crystal & symmetry & system & theory & remark & result \\
\hline
RhRuMnTa(100) surface & No. 216 & outermost layer half a layer of RuRh, subsurface TaMn & r²SCAN & - & direction-averaged surface stress (tensile positive) 2.7 N/m \\
ordered SrSn0.5Ge0.5Te2(10-1) surface & No. 10 & outermost layer SrGeTe2, subsurface Te, from the bulk band edges & r2SCAN+rVV10 & - & E_vac − E_VBM 4.43 eV \\
Ba4Sb6O19 & No. 197 & vacant O site, on the 2a site, fractional coordinates 0, 0, 0 & HSE & further charges may be stable & (2+/+) charge transition level above the VBM 2.57 eV; (2+/+) charge transition level below the CBM 0.21 eV; (+/0) charge transition level above the VBM 2.73 eV; (+/0) charge transition level below the CBM 0.05 eV \\
CuGa2AsSe2 & I-4m2 & (001) surface, ending in half a plane of Cu over Se & r²SCAN & - & Δz of surface Cu (positive away from the slab center) -1.14 Å \\
AgZn2GaO4 & I-42m & Ag on Zn's site & r2SCAN with HSE06 band edges & - & (0/-) charge transition level above the VBM 1.27 eV; (0/-) charge transition level below the CBM 0.37 eV \\
In(SeO3)(OH) & P-1 & F on O's site, site 2i at 0.35 0.88 0.31 & HSE & further charges may be stable & (+/0) charge transition level above the VBM 3.48 eV; (+/0) charge transition level below the CBM 1.69 eV; (0/-) charge transition level above the VBM 3.49 eV; (0/-) charge transition level below the CBM 1.68 eV \\
ordered Cd0.875Zn0.125Te & No. 216 & Sm atom occupying a Cd lattice site, 24g (0.0, 0.25, 0.25) & HSE & 4f levels left out & (+/0) charge transition level above the VBM 1.59 eV; (+/0) charge transition level below the CBM 0.01 eV \\
cuprous oxide & - & H diffusing interstitially, cuprite, -1 charge state & RPA+ on r2SCAN's orbitals & The lowest form's or the saddle's largest moves, in the smaller cell and then in HSE06, add up to over 0.8 Å, so HSE06's value is less sure; this method missed its lab check & migration energy for three-dimensional diffusion 0.14 eV \\
Zn2Li3SbO6 & No. 12 & N atom occupying an O lattice site, 8j site at (0.23, 0.34, 0.74), most favorable growth conditions for the defect & r2SCAN with HSE06 band edges & - & defect formation energy at the valence band maximum (q = 0) 3.18 eV; defect formation energy at the valence band maximum (q = -1) 5.16 eV \\
In3Rh2Ba2(010) surface & No. 12 & outermost layer In3Rh2Ba2, subsurface In3Rh2Ba2 & r²SCAN & - & γ_surf 0.83 J m⁻² \\
Ba3BAsS7(001) surface & No. 62 & outermost layer half a layer of S, subsurface As, from the bulk band edges & r2SCAN+rVV10 & - & E_vac − E_VBM 5.86 eV \\
calcium hexafluoroplumbate & No. 225 & Li atom occupying a Ca lattice site, reservoirs: phases into which the host would decompose & r2SCAN with HSE06 band edges & further charges may be stable & defect formation energy at the valence band maximum (q = 0) 1.71 eV; defect formation energy at the valence band maximum (q = -1) 4.45 eV \\